DFT results

O-site N dopant in amorphous InGaZnO (In/Ga/Zn = 3/1/1), at an O position whose bonds measured 1.85 and 1.95 Å to Ga and 2.16 Å to In before the defect was introduced / HISS (remark: a learned potential made the glass; not checked against measurements, and a related check on crystals missed; a single hole may be bound too weakly; one site in one model) / effective correlation energy U 0.49 eV
O_i in a-In-Ga-Zn-O (In:Ga:Zn = 10:1:1), mean of the values at the individual sites / HSE06 (relaxed in HSE06) (remark: a learned potential made the glass; not checked against measurements, and a related check on crystals missed) / effective correlation energy U -0.67 eV
interstitial H near the Si(110)/SiO$_2$ interface, 3.4 Å into Si from interface 2, 2 Si bonds at q = +1, 1 Si bonds at q = -1 / HISS (remark: one site in one model; its depth differs with its charge; the same calculation in HSE06 missed its lab check) / effective correlation energy U (charge 0) 0.02 eV
H interstitial defect near the Al$_2$O$_3$–Al$_{0.25}$Ga$_{0.75}$N(0001) interface, 5.0 Å into the Al0.25Ga0.75N from interface 2, the N face, (000-1), of Al0.25Ga0.75N against Al2O3, bonded to 1 Ga + 1 N at charge +1, bonded to 1 Al + 2 Ga at charge -1 / TASK (remark: one site in one model; the same calculation in HSE06 missed its lab check) / effective correlation energy U (charge 0) -1.82 eV
O-site N dopant in amorphous InGaZnO (In/Ga/Zn = 2/3/1), avg. of 6 sites, 1 In + 2 Ga around the substituted O position / HSE06 (remark: a learned potential made the glass; not checked against measurements, and a related check on crystals missed; a single hole may be bound too weakly) / effective correlation energy U 0.01 eV
interstitial C near the interfaces of SiO$_2$ on 4H-SiC(0001) and (000-1), interface 2 between 4H-SiC (C face, (000$\bar{1}$)) and amorphous SiO$_2$, 0.9 Å into the SiO$_2$, bonded to 2 O + 1 Si at charge +1, to 2 O + 2 Si at charge -2 / HISS (remark: one site in one model; includes a wider rearrangement of the stack; the defect moves or rebonds away from this site; its depth differs with its charge; the same calculation in HSE06 missed its lab check) / effective correlation energy U (charge 0) 3.84 eV
O interstitial defect in amorphous Ga$_2$O$_3$, at the position where it settles into a peroxide moiety at charge 0, one O bridging Ga atoms at 1.95 and 1.97 Å, the other bridging Ga atoms at 1.91 and 2.03 Å / DD-PBE0 (remark: a learned potential made the glass; not checked against measurements, and a related check on crystals missed; a single hole may be bound too weakly; one site in one model) / effective correlation energy U -0.57 eV
nitrogen substituting for oxygen in amorphous InGaZnO$_4$ with a low density of 5.24 g/cm³, at an O position whose bonds measured 1.82 and 1.89 Å to Ga and 2.03 Å to Zn before the defect was introduced / HSE06 (remark: a learned potential made the glass; not checked against measurements, and a related check on crystals missed; a single hole may be bound too weakly; one site in one model) / effective correlation energy U 0.66 eV
O$_2$ molecule at an interstitial site in amorphous InGaZnO with an In:Ga:Zn ratio of 4:2:3, site by a void, relaxed structure for q = 0: triplet O$_2$, r(O–In) = 2.58 Å at one end, no O–metal bond at the other / HSE06 (relaxed in HSE06) (remark: a learned potential made the glass; not checked against measurements, and a related check on crystals missed; one site in one model) / effective correlation energy U 0.24 eV
an O vacancy near the interface of Hf0.5Zr0.5O2/SiO2 on Si(001), 0.9 Å into the amorphous Hf0.5Zr0.5O2 from interface 3, the second interface of SiO2 with Hf0.5Zr0.5O2, at a site bonded to 1 Si + 2 Zr / r²SCAN (remark: one site in one model; the same calculation in HSE06 missed its lab check) / effective correlation energy U (charge 0) 1.57 eV
As on Ga's site near the interface of Al2O3 on As-terminated In0.5Ga0.5As(001), 2.2 Å into the In0.5Ga0.5As from interface 2, the lower As-terminated (001) face of In0.5Ga0.5As against Al2O3, at a site bonded to 4 As / TASK (remark: one site in one model; includes a wider rearrangement of the stack; the same calculation in HSE06 missed its lab check) / effective correlation energy U (charge +1) 0.07 eV
substitutional N on the O site in amorphous Ga-Zn-O (Ga:Zn = 1:5), O site, originally CN = 4 with r(O–Zn) = 1.85, 1.94, 2.02, 2.44 Å / HSE06 (remark: a learned potential made the glass; not checked against measurements, and a related check on crystals missed; a single hole may be bound too weakly; one site in one model; includes a lasting rearrangement of the glass) / effective correlation energy U -0.03 eV